Calculations on Ca2OsH6 (Fm-3m, No. 225) with r2SCAN meta-GGA yield a net spin moment of 0.00 μ_B/atom.

Calculations on ScF3 (P222_1, No. 17) with r2SCAN meta-GGA yield a net spin moment of 0.00 μ_B/atom.

Calculations on CuPb3 (Cmce, No. 64) (NM calculation) with r2SCAN+rVV10 yield a ρ_calc of 11.20 g/cc, an E_coh of 3.25 eV/atom and a DOS at the Fermi level of 0.466 per eV per atom.

Calculations on Ca3YFe4Sn12 (Pm-3n, No. 223) (double counting: fixed, bands: pbesol, kelvin: 600) with PBEsol+DMFT at 600 K with a fixed double counting, paramagnetic yield an Eg (DMFT, paramagnetic) of 0.0 eV, a correlation-induced mass enhancement calculated with DMFT of 1.84, a Sommerfeld parameter γ per f.u. in dynamical mean-field theory (DMFT) of 65.8 mJ/(mol K²), a largest long-time local moment (z component, paramagnetic DMFT) of 0.89 μB and a maximum root-mean-square z component of the instantaneous local moment in DMFT of 1.91 μB.